Computed values

A neutral V$_{\mathrm{Ga}}$ center (site 2 of 5) in Ga$_5$AlAs$_3$Sb$_3$ [Pm, No. 6] (24-atom cell) was studied in SOGGA, where its theoretical HOMO-LUMO gap equals 0.000 eV. P substituting for Si in SnGe6Si [Pm] (25% P) was studied in vdW-DF2, where its theoretical HOMO-LUMO gap equals 0.000 eV.